DFT results

tetragonal Cu2NiSn (P4/mmm, No. 123) (-1.5% uniaxial deformation along [110]) was studied in DFT-r2SCAN (remark: without LO-TO splitting), where its ω_max(Γ) equals 234 cm⁻¹.
Within PET-OMat-S (machine-learned potential), HfZrTa6Ge4 (Amm2) (remark: without LO-TO splitting) is found to have an ω_max(Γ) of 269 cm⁻¹.
Within DFT (LDA), tetragonal Sr2ZrO2S2 (I4/mmm, No. 139) (remark: without LO-TO splitting) is found to have an ω_max(Γ) of 499 cm⁻¹.
orthorhombic Cd3BeS2Te2 (Pmm2, No. 25) was studied in DFT-PBEsol (remark: without LO-TO splitting), where its ω_max(Γ) equals 451 cm⁻¹.
Within PET-OMAD-S (machine-learned potential), tetragonal CaAl2Te4 (I422, No. 97) (remark: without LO-TO splitting) is found to have an ω_max(Γ) of 337 cm⁻¹.
orthorhombic BaCa5ZrO8 (Immm, No. 71) was studied in rigid-ion Morse (force field) (remark: without LO-TO splitting), where its ω_max(Γ) equals 718 cm⁻¹.
Within DFT-PBEsol, Sc2GeTe4 (Fd-3m) (remark: without LO-TO splitting) is found to have an ω_max(Γ) of 234 cm⁻¹.
Within DFT-PBEsol, tetragonal Ti4CoGa3 (P4/mmm, No. 123) (remark: without LO-TO splitting) is found to have an ω_max(Γ) of 281 cm⁻¹.
rhombohedral Mn3Pt2Fe3 (R-3m, No. 166) was studied in DFT-PBEsol (remark: not the ground state; without LO-TO splitting), where its ω_max(Γ) equals 253 cm⁻¹.
orthorhombic NiAl3 (nickel trialuminide) (Pmmm, No. 47) was studied in DFT-r2SCAN (remark: without LO-TO splitting), where its ω_max(Γ) equals 402 cm⁻¹.
Bi3Sb2Se2 (C2/m) was studied in PET-OMAD-S (machine-learned potential) (remark: without LO-TO splitting), where its ω_max(Γ) equals 156 cm⁻¹.
tetragonal PtPd2Cu9 (P4/mmm, No. 123) was studied in EAM (force field) (remark: without LO-TO splitting), where its ω_max(Γ) equals 260 cm⁻¹.
C28H30O2S2 (P-1) (at 3 GPa) was studied in rVV10 (remark: doubtful: the cell isn't fully relaxed; without LO-TO splitting), where its ω_max(Γ) equals 3150 cm⁻¹.
Ta2Re (I4/mmm) was studied in SevenNet-0 (machine-learned potential) (remark: without LO-TO splitting), where its ω_max(Γ) equals 123 cm⁻¹.
Within DFT-PBEsol, tetragonal AuHg4 (I4/m, No. 87) (remark: doubtful: it relaxed to a cell whose proportions differ from the given one's by over 8%; without LO-TO splitting) is found to have an ω_max(Γ) of 109 cm⁻¹.
tetragonal ZrMnPt2 (P4/mmm, No. 123) was studied in PET-OMat-S (machine-learned potential) (remark: without LO-TO splitting), where its ω_max(Γ) equals 214 cm⁻¹.